DFT results

Within SevenNet-0 (machine-learned potential), BaCa4O5 (C2/m, #12) is found to have a bulk modulus K of 85 GPa.

RbKMgGeO4 (I-4, #82) was studied in PBEsol, where its bulk modulus K equals 57 GPa.

Within PET-OMat-S (machine-learned potential), Al3P2As (P3m1, #156) is found to have a bulk modulus K of 77 GPa.

Within PBEsol, TaWMo2C4 (P3m1, #156) is found to have a bulk modulus K of 364 GPa.

GaB2P3 (Imm2, #44) was studied in PBEsol, where its bulk modulus K equals 133 GPa.

Sn2CGe (P-4m2, #115) was studied in PET-OMat-S (machine-learned potential), where its bulk modulus K equals 67 GPa.

HfMo2O8 (P-3m1, #164) was studied in vdW-DF2 (remark: doubtful: the cell is unstable against strain in DFT), where its bulk modulus K equals 33 GPa.

Ag2HgSnS2Se2 (Fmm2, #42) was studied in PET-OMAD-S (machine-learned potential), where its bulk modulus K equals 54 GPa.